Computed values

Formula  Case  Method  Remark  log10 θeq of the intact molecule at 250 °C, neglecting reactions
non-crystalline Si3N4 with 4.3 surface NH2 and 4.3 surface NH per square nanometer  Mo(CO)6 adsorbed on a full inhibitor layer of HCOOH (bound by HCOOH + NH2* → CHO2* + NH3; 4.3 per nm²), less one molecule per cell,, 1.16 nm² cell, gas at 10 Pa  transition-state theory on rev-vdW-DF2//r²SCAN+rVV10  not checked against measurements; one patch of a glass that a learned potential made; the slab has a lower form; with estimated vibrations  -8.1